DFT results

DFT-LDA run on BiSO₃F(010) surface [P2₁/m], 10.6 Å thick finished: EA = 3.70 eV
BEEF-vdW run on CaNi3CuAg [Amm2] (remark: doubtful: it includes the strain energy of another functional's geometry) finished: ΔH_mix relative to CaNi₃Cu₂ (P6/mmm) and CaNi₃Ag₂ (P6/mmm) = 16.32 meV/atom
HSE06 hybrid DFT run on AgAl(001) surface [Fd-3m], 8.0 Å thick finished: work function φ = 4.26 eV
DFT-LDA run on RuIr₃(10-10) surface [P6₃/mmc], 9.4 Å thick finished: density of states within about 0.2 eV of the Fermi energy = 1.363 states/eV per atom
HSE06 hybrid DFT run on NbWMo₂ [Fm-3m] finished: density of states within about 0.4 eV of the Fermi energy = 0.387 states/eV per atom
SOGGA11 run on In₂Ga₅Sb₇ [R3m], neutral missing Sb atom (site 1 of 7), 42-site supercell, all Δμ = 0 relative to the elemental phases (remark: doubtful: it includes the strain energy of another functional's geometry) finished: ΔEf = 1.97 eV
DFT (PBEsol) run on Ag₂CuSnTe₄(100) surface [I-42m], 9.2 Å thick finished: γ_surf = 0.49 J/m^2
GAM run on beta-CuCNS [P6₃mc], Al replacing Cu, 1 out of 18 (remark: doubtful: it includes the strain energy of another functional's geometry) finished: substitution energy = 3.72 eV
r²SCANh run on KAuTe [P6₃/mmc], Pb replacing Au, with 12.5% lead (remark: doubtful: a missing or small moment may come from starting with too little spin, or none) finished: total spin magnetic moment of the cell = 0.000 μB, maximum site-projected spin moment = 0.000 μB
DFT (PBEsol) run on Mg5Au6Ga [C2/m] (remark: doubtful) finished: density of states within about 0.4 eV of the Fermi energy = 0.326 states/eV per atom
r²SCAN+rVV10 run on KBaCoH₆ [F-43m], neutral interstitial H, 36-atom supercell finished: total spin magnetic moment of the cell = 1 μB, maximum site-projected spin moment = 0.631 μB
DFT (PBEsol) run on Hf₂MnRh, slab cut parallel to the (110) plane, thickness ≈ 9 Å finished: magnetization M = 0.28 μB per atom